Calculated properties

Ge₂ClF₃ in P2₁2₁2₁ by r2SCAN -> density 3.30 g/cm³, cohesive energy 3.80 eV/atom